crystal, space group, case, observed, method, remark, result
Ca3Ni4Si4, I-43m, "neutral Si vacancy, 33-atom cell, from the pure elements", -, DFT (LDA), doubtful: it includes the strain energy of another functional's geometry, E_form 1.80 eV
Ir7Rh2 (11-20), P-31m, 9.4 Å film, -, TM, -, density of states N(E) averaged over approximately E_F ± 0.2 eV 1.192 states/eV per atom
Rb10CuAuO4Te2, I4/mmm, -, -, DFT (r2SCAN), -, atomic volume 33.5 A^3/atom
orthorhombic cadmium diphosphide, -, "cadmium-site scandium (Sc_Cd), 1 in 16", undoped CdP2 (phase not stated): band gap = 2.02 eV, hybrid DFT (HSE06), -, theoretical widest DOS gap near the Fermi level E_F 1.112 eV; theoretical HOMO-LUMO gap 0.779 eV; net spin magnetic moment per cell 1 μB; maximum atom-resolved spin moment 0.449 μB